The etch step H(g) → H (on the site's neighbour Ge), with the surface's Ge-Ge parted (the first reaction of H• near the Ge-Ge back bond of (*Ge)3GeF) on Ge(111), with one F on each top Ge atom (1.25 nm² cell) was studied in r²SCAN+rVV10 (remark: a state is metallic, and so sensitive to the k-mesh), where its length of the newly formed Ge–H bond in the product equals 1.54 Å.